Crystal, Symmetry, Case, Functional, V/N [Å³ per atom]
CoSiH3, No. 63, at p = 4 GPa, r2SCAN+rVV10, 7.2